Calculated properties

Formula	Space group	Case	Method	Result	lab value
Xe	Im3̄m, no. 229	-	r2SCAN+D3(BJ)	50th-percentile optical transition energy 10.70 eV	-
Eu₂MgH₆	P3̄m1, no. 164	-	MACE-MPA-0 (machine-learned potential)	volume per atom 11 Å³/atom	-
CaSnSeO6	P312	-	GGA-PBEsol	calculated band gap 2.2 eV	-
BaCaHf₂O₆	P4/mmm, no. 123	-	evGW0@r2SCAN	calculated band gap 5.8 eV	-
ScAl₂BP₄	Imm2, no. 44	lattice parameters set to GaAl₂BP₄ values	r²SCAN	density of states within about 0.2 eV of the Fermi energy 0.279 states/eV per atom	-
Ga₄AlAs₃Sb₂	Imm2, no. 44	-	HSE06	volume per atom 25 Å³/atom	-
Ge₂H₁₂Ga₂N₂	P2₁/c, no. 14	-	rSCAN	hole effective mass mh* harmonically averaged over directions 1.377 mₑ	-
VSn₄	I4̄2m, no. 121	-1% axial strain in the [100] direction	GGA-PBEsol	density of states within about 0.4 eV of the Fermi energy 0.626 states/eV per atom; energy difference ΔE with respect to the unstrained lattice 0.577 meV atom⁻¹; applied uniaxial stress (σ > 0 for tension) -0.443 GPa	-
Ag₇Cu	P4/mmm, no. 123	(110) plane strained biaxially by +2%	vdW-DF-cx	density of states within about 0.2 eV of the Fermi energy 0.284 states/eV per atom	-
beta-quartz-type AlPO₄	-	(0001) plane strained biaxially by +2%	r²SCAN	out-of-plane strain normal to (0001) -2.585 %	-
Mo₂N	P4₂/mnm, no. 136	-	PET-MAD-S 1.6 (machine-learned potential)	formation energy per atom -0.3 eV atom⁻¹	Mo2N (phase not stated): formation enthalpy = -19.5 kcal/mol (298.15 K, combustion calorimetry)
Pt₂NiAgCo₈	P2/m, no. 10	+1% axial strain in the [010] direction	BEEF-vdW	density of states within about 0.4 eV of the Fermi energy 1.068 states/eV per atom; spin polarisation near the Fermi level -69.86 %; maximum local spin moment 1.743 μB	-